DFT results

formula  symmetry  system  theory  electron affinity [eV]
CdZnSSe  P3m1  (11-20) surface, 6.2 Å film  PBE0@PBE  3.39